cubic HfO3Sr by SevenNet-0 (machine-learned potential) => shear modulus (Hill average) 96.44 GPa, Young's modulus (Hill average) 242.8 GPa, elastic constant C11 337.0 GPa, elastic constant C12 83.21 GPa, elastic constant C44 80.17 GPa, Poisson's ratio (Hill average) 0.259; vs measured: HfO3Sr (orthorhombic perovskite, Pnma): shear modulus 87.9 GPa (ceramic, 298 K, 91% dense, ultrasonic pulse-echo); HfO3Sr (perovskite, Pnma): Young's modulus 194 GPa
NiPd3 (Pm-3m) by MEAM (force field) => shear modulus (Hill average) 56.28 GPa, Young's modulus (Hill average) 153.7 GPa, highest zone-centre vibration of the computed cell 219.4 cm⁻¹, energy of mixing from Ni and Pd in the Fm-3m structure 2.894 meV/atom, Poisson's ratio (Hill average) 0.366, longitudinal speed of sound in a polycrystal 4.868 km/s
monoclinic CHf3N2 (C2/m, no. 12) by PET-OMAD-S (machine-learned potential) => shear modulus (Hill average) 166.6 GPa, Young's modulus (Hill average) 409.6 GPa, Poisson's ratio (Hill average) 0.229, longitudinal speed of sound in a polycrystal 5.893 km/s, transverse speed of sound in a polycrystal 3.492 km/s, elastic Debye temperature 507.9 K
rhombohedral GeO6Sc2Zn (R3, no. 146) by SevenNet-l3i5 (machine-learned potential) => shear modulus (Hill average) 65.73 GPa, Young's modulus (Hill average) 165.6 GPa, elastic constant C11 284.2 GPa, elastic constant C12 124.8 GPa, elastic constant C13 55.37 GPa, elastic constant C33 120.2 GPa
rhombohedral HgMg2Te5Zn2 (R3m, no. 160) by PET-OMat-S (machine-learned potential) => shear modulus (Hill average) 15.03 GPa, Young's modulus (Hill average) 39.65 GPa, elastic constant C11 59.19 GPa, elastic constant C12 25.84 GPa, elastic constant C13 22.61 GPa, elastic constant C33 68.09 GPa
monoclinic C2Ge3Si7 (Cm, no. 8) by PET-OMat-S (machine-learned potential) => shear modulus (Hill average) 64.87 GPa, Young's modulus (Hill average) 159.1 GPa, Poisson's ratio (Hill average) 0.226, Vickers hardness (empirical estimate) 9.795 GPa, longitudinal speed of sound in a polycrystal 7.226 km/s, transverse speed of sound in a polycrystal 4.297 km/s
orthorhombic CoFeNi2 (Pmmm, no. 47) by EAM (force field) => shear modulus (Hill average) 64.45 GPa, Young's modulus (Hill average) 170.8 GPa, Poisson's ratio (Hill average) 0.325, longitudinal speed of sound in a polycrystal 5.353 km/s, transverse speed of sound in a polycrystal 2.726 km/s, elastic Debye temperature 407.6 K
antifluorite Na2O by DFT (PBEsol) => shear modulus (Hill average) 32.22 GPa, Young's modulus (Hill average) 79.18 GPa, elastic constant C11 107.4 GPa, elastic constant C12 19.25 GPa, elastic constant C44 26.08 GPa, highest zone-centre vibration of the computed cell 350.8 cm⁻¹
zinc-blende SiGe (F-43m) by GFN1-xTB (tight binding) => shear modulus (Hill average) 39.19 GPa, Young's modulus (Hill average) 100.4 GPa, energy of mixing from Si and Ge in the Fd-3m structure -50.24 meV/atom, Poisson's ratio (Hill average) 0.281, longitudinal speed of sound in a polycrystal 5.965 km/s, transverse speed of sound in a polycrystal 3.293 km/s
monoclinic BaPbS4Sn2 (C2/m, no. 12) by DFT (PBEsol) => shear modulus (Hill average) 25.44 GPa, Young's modulus (Hill average) 65.29 GPa, Poisson's ratio (Hill average) 0.283, longitudinal speed of sound in a polycrystal 3.881 km/s, transverse speed of sound in a polycrystal 2.134 km/s
Ga2AlInO6 (Cm) by MACE-MPA-0 (machine-learned potential) => shear modulus (Hill average) 64.22 GPa, Young's modulus (Hill average) 167.3 GPa, highest zone-centre vibration of the computed cell 739.7 cm⁻¹, energy of mixing from GaAlO3 and GaInO3 in the Cm structure -19.79 meV/atom, Poisson's ratio (Hill average) 0.302, longitudinal speed of sound in a polycrystal 6.478 km/s
monoclinic GeNiPt3Si3 (Pm, no. 6) by SevenNet-0 (machine-learned potential) => shear modulus (Hill average) 31.84 GPa, Young's modulus (Hill average) 89.50 GPa, highest zone-centre vibration of the computed cell 327.8 cm⁻¹, energy of mixing from Pt4GeSi3 and Ni4GeSi3 in the Pm structure -10.97 meV/atom
tetragonal BaO6SrZr2 (I-42m, no. 121) by rigid-ion Morse (force field) => shear modulus (Hill average) 97.78 GPa, Young's modulus (Hill average) 243.2 GPa, elastic constant C11 252.6 GPa, elastic constant C12 99.50 GPa, elastic constant C13 87.89 GPa, elastic constant C33 387.4 GPa
tetragonal Ge2Si2VW (P4/mmm, no. 123) by PET-OMAD-S (machine-learned potential) => shear modulus (Hill average) 137.4 GPa, Young's modulus (Hill average) 328.8 GPa, elastic constant C11 303.1 GPa, elastic constant C12 122.7 GPa, elastic constant C13 95.56 GPa, elastic constant C33 393.9 GPa
monoclinic CN5Ta4W2 (Pm, no. 6) by PET-OMat-S (machine-learned potential) => shear modulus (Hill average) 163.7 GPa, Young's modulus (Hill average) 419.4 GPa, highest zone-centre vibration of the computed cell 715.4 cm⁻¹
cubic Ba2O6PbSn (Fm-3m, no. 225) by DFT (PBEsol) => shear modulus (Hill average) 80.33 GPa, Young's modulus (Hill average) 198.6 GPa